| Compound | Space group | Method | Shortest Rb–As distance [Å] | Smallest francium–francium separation d_min [Å] |
|---|---|---|---|---|
| Fr2RbAs | P63/mmc | r2SCAN+rVV10 | 3.52 | 3.90 |